Compound	Symmetry	System	Method	Remark	Debye temperature derived from elastic moduli [K]
Y₂PtZn	P4/mmm	-	HISS	-	271.3
BeMg₂Se₂Te	P3m1	-	r2SCAN meta-GGA	-	275.0
CaCuP	Amm2	-	PET-OMat-S (machine-learned potential)	-	427.6
Ag₃Cd₂PO₆	C2/m	-	r2SCAN meta-GGA	-	305.4
ordered Mg₀.₆Hg₀.₄Te	I-4m2	-	r2SCAN meta-GGA	-	164.8
AgLiCdSiSe₄	I-4	-	GGA-PBEsol	-	204.0
Au₂AlGaSSe₃	P1	fixed Ag₂AlGaSSe₃ cell	GGA-PBEsol	-	172.7
MnCo₂Ni	P4/mmm	-	DFT-LDA	not the ground state; doubtful	629.7
CdPb4SeTe4	Imm2	-	r2SCAN meta-GGA	-	161.4
LaBiFe2O6	Pmn21	-	MACE-MPA-0 (machine-learned potential)	-	419.8
TaIrSi	Pnma	-	GGA-PBEsol	-	405.9
B₂Al₂AsSb₃	Fmm2	-	PET-OMat-S (machine-learned potential)	-	341.0